Computed values

Formula	System	Functional	Remark	Xe Bader charge [e]	Maximum displacement magnitude among the glass matrix atoms [Å]	Distortion energy of the glass matrix [eV]
amorphous SiO2	one Xe atom, at one cell's bottleneck, in a ring of 7 Si and 7 O atoms, centred 2.07 Å from the nearest atom of the undisturbed glass, closest contact Xe to O 2.79 Å, at the transition state	r²SCAN+rVV10	a learned potential made the glass	0.06	0.73	1.19